First-principles data

When a neutral Ga vacancy (8-fold site) in FeCo4Ga3 (R-3m) (32-atom cell) is calculated with r2SCAN, the N(E) within ~0.4 eV of E$_F$ is 0.708 states/eV per atom, the spin polarisation near the Fermi level is -29.28 %, the total spin magnetic moment of the cell is 25.24 μB and the maximum site-projected spin moment is 3.024 μB. We ran r2SCAN on Cu incorporated on the Ir sublattice (4-fold site) in tetragonal Mg$_2$MnIr$_5$B$_2$ (#127) (on 1 of 20 sublattice sites) (remark: not the ground state) and found that its N(E) within ~0.4 eV of E$_F$ is 0.337 states/eV per atom, its spin polarisation near the Fermi level is 23.16 % and its maximum site-projected spin moment is 3.591 μB. When Al substituting for Zn in Sr2RuZnO6 (C2/m) (1 in 4) is calculated with r2SCAN, the N(E) within ~0.4 eV of E$_F$ is 0.292 states/eV per atom, the spin polarisation near the Fermi level is 95.06 %, the total spin magnetic moment of the cell is 9 μB and the maximum site-projected spin moment is 1.351 μB. When Hf incorporated on the Nb sublattice (site 4 of 4) in orthorhombic Ta$_3$Nb$_4$N$_7$ (#38) (x_Hf = 25%) is calculated with r2SCAN, the N(E) within ~0.4 eV of E$_F$ is 0.235 states/eV per atom.